{"compound": "near-interfacial V_O in an amorphous Al2O3/InGa3Zn2O8 bilayer, both layers amorphous", "system": "site with 2 Al and 1 Ga neighbors in amorphous Al2O3, 1.2 Å away from interface 1", "method": "r2SCAN", "remark": "one site in one model; shallow levels aren't counted; a nearby site is lower; a lower state of another sort isn't counted; includes a wider rearrangement of the stack; a lower structure may be missing", "stable charge q between the valence and conduction band edges of a-InGa3Zn2O8 [e]": 2}
{"compound": "Ti_Ga-H complex near the a-HfO2/a-InGa3Zn2O8 interface", "system": "3.0 Å deep in a-InGa3Zn2O8, measured from interface 1", "method": "HISS", "remark": "one site in one model; shallow levels aren't counted; includes a wider rearrangement of the stack", "stable charge q between the valence and conduction band edges of a-InGa3Zn2O8 [e]": 2}